Simulation summary

gas-phase reaction Pt(CH3)2(CO)2 → Pt(CO)2 + C2H6 by CCSD(T)//PBE0-D3(BJ) (remark: the same calculation in ωB97M-V missed its lab check on main-group barriers) → activation enthalpy at 298 K (one step) 194.1 kJ/mol
HF-assisted hydrolysis of the Ge–Ge bond in the germanium cluster model GeH<sub>2</sub>(GeH<sub>3</sub>)-GeH<sub>3</sub> in aqueous solution, 3 further explicit waters, etchant at 1 mol/L, an alternative to the lowest path found, direct path with no adduct by ωB97M-V/SMD//B3LYP-D4 (remark: this method missed its lab check; rough, as a constrained structure stands in for a saddle; ωB97M-V's barriers for Ge and SiGe are far above those from measured etch rates) → Gibbs energy barrier at 25 °C (largest rise from the reactants or any minimum reached first) 175.2 kJ/mol
MoO(OH)Cl<sub>2</sub>* + H* → MoOCl<sub>2</sub>* + H<sub>2</sub>O* on the Si-terminated (10-11) surface of hexagonal MoSi<sub>2</sub> by rev-vdW-DF2 (remark: this method missed its lab check) → activation barrier from the separately adsorbed reactants 1.61 eV
the aqueous equilibrium [Co(H2O)6]²⁺ + C5H8NO2⁻ ⇌ [Co(C5H8NO2)(H2O)4]⁺ + 2 H2O, ligand, in any protonation state: L-prolinate by r²SCAN-D4/SMD//B3LYP-D4 with no outer waters (remark: the same calculation in ωB97M-V/SMD missed its lab check; the method's mean absolute error on like measurements is 8.8 log units) → log10 of the binding constant at 25 °C 13.1
hydroxylated α-cristobalite SiO<sub>2</sub>(101) (single silanols, 4.9 OH/nm²), band of the O-H stretch of weakly hydrogen-bonded OH bonded to Si (2 modes per cell) at the reacting site after the step O-H* + Si(nPr)Cl3 → O-Si(nPr)Cl2* + HCl, 1.6 nm² cell by rev-vdW-DF2 (remark: the product may have lower forms) → mean length of the stretching bonds 0.976 Å
Ge-Ge bond cleavage by F⁻ in the germanium cluster model GeH(GeH<sub>3</sub>)F-GeH<sub>3</sub> in water, 3 further explicit waters, etchant at 1 mol/L, associative path by ωB97M-V/SMD//B3LYP-D4 (remark: this method missed its lab check) → Gibbs energy of the reactant complex relative to the separated reactants (25 °C) 37.4 kJ/mol, Gibbs energy of the first intermediate relative to the separated reactants (adduct, 25 °C) 21.4 kJ/mol, Gibbs energy of the third transition state relative to the separated reactants (H transfer, 25 °C) 125.7 kJ/mol, Gibbs energy of the product complex relative to the separated reactants (25 °C) 13.2 kJ/mol
clean copper (110) surface, reaction Hf(NMe2)4 → C8H23HfN4* + H* (by C-H scission; Hf(NMe2)4 = tetrakis(dimethylamido)hafnium) at a full inhibitor layer of butanethiol (bound by BuSH → C4H9S* + ½ H2; 5.6 per nm²), less one molecule per cell,, 1.08 nm² cell, gas at 10 Pa by transition-state theory on rev-vdW-DF2//r²SCAN+rVV10 (remark: not checked against measurements; a product has no bond to the surface, and might desorb; assumes that the H is carried off; the inhibitors move aside, over an unknown barrier; with estimated vibrations) → log10 of the net rate per site in s⁻¹, ignoring competing reactions (150 °C) -23.9, log10 of the net rate per site in s⁻¹, ignoring competing reactions (250 °C) -20.4, log10 of the net rate per site in s⁻¹, ignoring competing reactions (350 °C) -18.0
reaction Ru(Cp)* + O* → Ru(cyclo[CCHCHCHCH])* + OH* on Ru(10-15) by harmonic transition-state theory on rev-vdW-DF2 (remark: this method missed its lab check on barriers; the barrier may be far too high, as the path may not begin at the reactant's lowest pose) → log10 of the forward rate constant in s⁻¹ (200 °C, per site at unit coverages) -2.4, log10 of the forward rate constant in s⁻¹ (300 °C, per site at unit coverages) 0.3, log10 of the forward rate constant in s⁻¹ (400 °C, per site at unit coverages) 2.2, log10 of the backward rate constant in s⁻¹ (300 °C, per site at unit coverages) 3.5
hexagonal BN, Ge<sub>B</sub> defect by DD-RSH-CAM (remark: this method missed its lab check on levels) → emission width at 300 K (hole capture at charge 0) 0.85 eV
Al(N(CH3)3) adsorbed on Al-terminated RuAl(100) by optB88-vdW//rev-vdW-DF2 (remark: the same calculation in rev-vdW-DF2 missed its lab check) → formation energy (against Al(s), CH4(g), NH3(g) and H2(g)) 2.73 eV
InGaZnO<sub>4</sub> quenched into the amorphous state at 270 K ps⁻¹, O atom (bonded to 2 Ga and 1 Zn; 3.47 Å from the defect) at interstitial H (charge -1; as a hydroxyl; nearest metals Ga at 2.4 Å, In at 2.5 Å, Zn at 2.5 Å, In at 2.8 Å and In at 2.8 Å) by LAK on r²SCAN geometries (remark: such values missed their lab check; a learned potential made the glass; metals trap two of the electrons, and in HSE06 such forms are almost never as stable as charge +1; includes a lasting rearrangement of the glass) → quadrupole coupling C_Q of ¹⁷O 4.54 MHz
F at an interstitial site in amorphous In-Ga-Zn oxide (In:Ga:Zn = 5:1:3 at. ratio), at a site where it rests at charge -1 as a fluoride ion, with F bonded to In at 2.23 Å, In at 2.27 Å, In at 2.32 Å, Fermi level at the conduction band minimum, against ½F2 by DFT (r2SCAN) (remark: a learned potential made the glass; not checked against measurements; one site in one model) → formation energy (charge -1) -2.53 eV
4H-SiC(0001) with all surface Si atoms passivated by one OH each, etch step (*C)3Si(OH) + HBr(g) → (*C)3SiBr + H2O(g) (HBr replacing OH), 0.98 nm² cell by r²SCAN+rVV10 (remark: on the hexagonally stacked one of this polytype's two terraces; the saddle covers only a later part of the step; the saddle may be that of another motion; charges from the smooth valence density) → Bader charge of the reacting Si atom at the transition state 2.65 e, Bader charge of the reacting O atom at the transition state -1.32 e, Bader charge of the reacting Br atom at the transition state -0.69 e, Bader charge of the reacting H atom at the transition state 0.65 e
Ne–Sb pair (neutral atoms, isolated), lowest electronic state found, head-on collision, by centre-of-mass energy by scalar-relativistic ωB97M-V (remark: not checked against measurements) → distance of closest approach (at 1000 eV) 0.500 Å, distance of closest approach (at 3000 eV) 0.3309 Å
gaseous SiH2MeCl, name: chloro(methyl)silane by ωB97X-D3(BJ) → Hirshfeld charge on the Si atom 0.34 e, Hirshfeld charge on each lone H on the central Si -0.07 e, Hirshfeld charge on the methyl ligand -0.06 e, Hirshfeld charge on the Cl atom -0.14 e
amorphous In-Zn oxide (In:Zn = 1:2), Zn atom (neighbours O at 1.89, 1.93 and 1.97 Å; nearest metal Zn at 2.77 Å; 2.26 Å from the defect) at an O vacancy (charge +1; the missing O was bonded to 2 In and 2 Zn; nearest metals In at 2.0 Å, Zn at 2.3 Å, Zn at 2.5 Å, In at 2.7 Å and Zn at 3.2 Å) by LAK on r²SCAN geometries (remark: a learned potential made the glass; it may ionize in a larger cell; this form is never the stable one in HSE06) → net s spin on the atom (in its PAW sphere) 0.020 electrons, net p spin on the atom (in its PAW sphere) 0.032 electrons, net d spin on the atom (in its PAW sphere) 0.012 electrons